- Ir(111), with a quarter layer of O in fcc hollows (2×2), S atom (bonded to 4 F, and to Ir of the surface) of intact adsorbed SF4, coverage 0.98 per nm²: r2SCAN+rVV10 (remark: at best metastable, as a reacted form is lower) shortest bond length S-F 1.57 Å, longest bond length S-F 1.65 Å, bond length S-Ir (to the surface) 2.23 Å, height above the adsorbate-free surface's top heavy atom 1.2 Å
- amorphous In-Zn mixed oxide with a molar In-to-Zn ratio of 1:5, O atom (bonded to 2 In and 2 Zn; 2.73 Å from the defect) at an O vacancy (charge +2; the missing O was bonded to 1 In and 3 Zn; nearest metals Zn at 2.2 Å, In at 2.3 Å, Zn at 2.3 Å, Zn at 2.5 Å and Zn at 3.3 Å): HSE06 on r2SCAN geometries (remark: such values missed their lab check; a learned potential made the glass) quadrupole coupling C_Q of ¹⁷O 2.96 MHz
- H interstitial in 3:1:2 (In:Al:Zn) amorphous In-Al-Zn oxide, averaged over sites: r2SCAN (remark: a learned potential made the glass; not checked against measurements; leaves out levels buried in the valence band, so may be too shallow; some of its traps are shallow in r2SCAN, and may ionise in a larger cell) filled Kohn-Sham defect level relative to the conduction band minimum (charge -1, as a hydroxyl beside two trapped electrons) -0.21 eV
- Nb on Hf's site near the interface of monoclinic HfO2(001) on amorphous SiO2, 1.0 Å into the monoclinic HfO2 from interface 2, at a site bonded to 7 O: HSE06 (remark: one site in one model) net spin moment (charge state 0) 1 μB, length of the Nb atom's shortest bond, to O (charge state 0) 1.898 Å, intrinsic atomic orbital (IAO) charge of the Nb atom (charge state 0) 1.64 e, largest Hirshfeld spin of one atom, on Nb (charge state 0) 0.76 μB